Calculated properties

With r2SCAN, we obtain for Hg2SeTe [P3m1] (remark: without LO-TO splitting) a top optical phonon of 168 cm-1.
Calculations on MoPAs [Cmc21] (-2.25% biaxial strain in the (001) plane) with MACE-MPA-0 (machine-learned potential) (remark: without LO-TO splitting) yield a top optical phonon of 388 cm-1.
Calculations on Pd5Ti3 [P4/mmm] (-1.6% biaxial strain parallel to (110)) with MEAM (force field) (remark: without LO-TO splitting) yield a top optical phonon of 277 cm-1.
With PET-OMat-S (machine-learned potential), we obtain for HgIn2SeTe3 [P1] (remark: without LO-TO splitting) a top optical phonon of 181 cm-1.
With PET-OMat-S (machine-learned potential), we obtain for Ge3SeTe2 [C2/c] (remark: without LO-TO splitting) a top optical phonon of 160 cm-1.
Calculations on AuIr4Lu [F-43m] (lattice parameters set to LuNi4Au values) with r2SCAN (remark: without LO-TO splitting) yield a top optical phonon of 414 cm-1.
With r2SCAN, we obtain for GaLiPt [P63/mmc] (lattice parameters set to ZrPtGa values) (remark: without LO-TO splitting) a top optical phonon of 319 cm-1.
With PBEsol, we obtain for BaRh2P2 [I4/mmm] (remark: without LO-TO splitting) a top optical phonon of 383 cm-1.